Formula	System	Method	new C–Al bond length in the product [Å]
(11-20) surface of α-AlF3	ligand transfer F* + AlCl(CH3)2 → CH3* + AlFCl(CH3), which hands CH3 to a top Al atom (originally bonded to 5 F), 1.39 nm^2 surface supercell	r²SCAN+rVV10	1.93